DFT results

La$_4$Pt (I4/m) / r²SCAN / plasma frequency: 2.73 eV / rms Fermi velocity: 3.53 ×10⁵ m/s / resistivity times mean free path: 24.4 ×10⁻¹⁶ Ω m² / lowest plasma frequency: 2.65 eV / highest plasma frequency: 2.87 eV / resistivity times mean free path along best axis: 21.9 ×10⁻¹⁶ Ω m²
HfNi$_2$P$_2$Y (P6$_3$/mmc) / r²SCAN / plasma frequency: 3.88 eV / rms Fermi velocity: 4.83 ×10⁵ m/s / resistivity times mean free path: 16.7 ×10⁻¹⁶ Ω m² / lowest plasma frequency: 3.25 eV / highest plasma frequency: 4.17 eV / resistivity times mean free path along best axis: 15.2 ×10⁻¹⁶ Ω m²
AgAl$_3$La (Cmcm) / r²SCAN / plasma frequency: 4.30 eV / rms Fermi velocity: 6.59 ×10⁵ m/s / resistivity times mean free path: 18.6 ×10⁻¹⁶ Ω m² / lowest plasma frequency: 3.91 eV / highest plasma frequency: 4.54 eV / resistivity times mean free path along best axis: 16.9 ×10⁻¹⁶ Ω m²
Au$_6$Ge$_2$SiSr$_3$ (P$\bar{3}$m1) / r²SCAN / plasma frequency: 3.58 eV / rms Fermi velocity: 5.74 ×10⁵ m/s / resistivity times mean free path: 24.1 ×10⁻¹⁶ Ω m² / lowest plasma frequency: 3.15 eV / highest plasma frequency: 3.77 eV / resistivity times mean free path along best axis: 23.2 ×10⁻¹⁶ Ω m²
Al$_3$Mg$_2$Pd$_4$ (C2/m) / r²SCAN / plasma frequency: 6.07 eV / rms Fermi velocity: 8.17 ×10⁵ m/s / resistivity times mean free path: 11.5 ×10⁻¹⁶ Ω m² / lowest plasma frequency: 5.52 eV / highest plasma frequency: 6.73 eV / resistivity times mean free path along best axis: 9.79 ×10⁻¹⁶ Ω m²
Ir$_3$RhSi$_4$Y$_2$ (P$\bar{4}$m2) / r²SCAN / plasma frequency: 3.97 eV / rms Fermi velocity: 4.64 ×10⁵ m/s / resistivity times mean free path: 15.8 ×10⁻¹⁶ Ω m² / lowest plasma frequency: 2.15 eV / highest plasma frequency: 4.62 eV / resistivity times mean free path along best axis: 12.0 ×10⁻¹⁶ Ω m²
AgC$_2$GaV$_4$ (P$\bar{6}$m2) / r²SCAN / plasma frequency: 3.25 eV / rms Fermi velocity: 3.16 ×10⁵ m/s / resistivity times mean free path: 15.5 ×10⁻¹⁶ Ω m² / lowest plasma frequency: 2.21 eV / highest plasma frequency: 3.66 eV / resistivity times mean free path along best axis: 12.1 ×10⁻¹⁶ Ω m²
Rh$_5$RuTa$_6$ (Immm) / r²SCAN / plasma frequency: 5.88 eV / rms Fermi velocity: 5.26 ×10⁵ m/s / resistivity times mean free path: 8.17 ×10⁻¹⁶ Ω m² / lowest plasma frequency: 4.99 eV / highest plasma frequency: 6.52 eV / resistivity times mean free path along best axis: 6.86 ×10⁻¹⁶ Ω m²
Ca$_5$Ir$_2$Zn$_5$ (C2/m) / r²SCAN / plasma frequency: 3.06 eV / rms Fermi velocity: 4.28 ×10⁵ m/s / resistivity times mean free path: 25.3 ×10⁻¹⁶ Ω m² / lowest plasma frequency: 2.52 eV / highest plasma frequency: 3.43 eV / resistivity times mean free path along best axis: 21.1 ×10⁻¹⁶ Ω m²
Al$_2$BaSb$_2$ (R$\bar{3}$m) / r2SCAN+rVV10 / plasma frequency: 0.46 eV / rms Fermi velocity: 3.08 ×10⁵ m/s / resistivity times mean free path: 798 ×10⁻¹⁶ Ω m² / lowest plasma frequency: 0.44 eV / highest plasma frequency: 0.50 eV / resistivity times mean free path along best axis: 772 ×10⁻¹⁶ Ω m²
Ac$_2$MnNaO$_6$ (P2$_1$/c) / r2SCAN+U / plasma frequency: 0.68 eV / rms Fermi velocity: 0.62 ×10⁵ m/s / resistivity times mean free path: 71.9 ×10⁻¹⁶ Ω m² / lowest plasma frequency: 0.61 eV / highest plasma frequency: 0.77 eV / resistivity times mean free path along best axis: 60.5 ×10⁻¹⁶ Ω m²
Ga$_2$LaPd$_2$Y (P$\bar{3}$m1) / r²SCAN / plasma frequency: 4.18 eV / rms Fermi velocity: 4.22 ×10⁵ m/s / resistivity times mean free path: 12.8 ×10⁻¹⁶ Ω m² / lowest plasma frequency: 3.95 eV / highest plasma frequency: 4.29 eV / resistivity times mean free path along best axis: 12.4 ×10⁻¹⁶ Ω m²
Ba4CaAl5Sn (P-6m2) / r²SCAN / plasma frequency: 2.20 eV / rms Fermi velocity: 5.50 ×10⁵ m/s / resistivity times mean free path: 58.8 ×10⁻¹⁶ Ω m² / lowest plasma frequency: 1.79 eV / highest plasma frequency: 2.39 eV / resistivity times mean free path along best axis: 50.4 ×10⁻¹⁶ Ω m²
Al$_4$La$_2$NiPt$_3$ (P$\bar{4}$m2) / r²SCAN / plasma frequency: 4.14 eV / rms Fermi velocity: 4.10 ×10⁵ m/s / resistivity times mean free path: 12.7 ×10⁻¹⁶ Ω m² / lowest plasma frequency: 2.58 eV / highest plasma frequency: 4.74 eV / resistivity times mean free path along best axis: 9.66 ×10⁻¹⁶ Ω m²
RuTa$_{15}$ (Pm$\bar{3}$m) / r²SCAN / plasma frequency: 6.58 eV / rms Fermi velocity: 5.17 ×10⁵ m/s / resistivity times mean free path: 6.29 ×10⁻¹⁶ Ω m²
Al$_5$MgPt$_6$ (C2/m) / r²SCAN / plasma frequency: 6.54 eV / rms Fermi velocity: 9.64 ×10⁵ m/s / resistivity times mean free path: 12.0 ×10⁻¹⁶ Ω m² / lowest plasma frequency: 5.07 eV / highest plasma frequency: 7.54 eV / resistivity times mean free path along best axis: 9.09 ×10⁻¹⁶ Ω m²